| compound | space group | theory | lowest optical phonon at the zone centre (negative if imaginary) [cm⁻¹] |
|---|---|---|---|
| Mg₃Y₃CuGe₂ | P6̄2m | PBEsol | 114.8 |